When adsorbed CO2 on Al/Co-terminated CoAl(110) is calculated with r²SCAN+rVV10//rev-vdW-DF2 (remark: the same calculation in rev-vdW-DF2 missed its lab check on binding energies; the slab's lower magnetic state isn't used), the harmonic Gibbs free energy of adsorption at 10 Pa and 200 °C is 0.15 eV, the harmonic Gibbs free energy of adsorption at 10 Pa and 300 °C is 0.40 eV and the harmonic Gibbs free energy of adsorption at 10 Pa and 400 °C is 0.65 eV.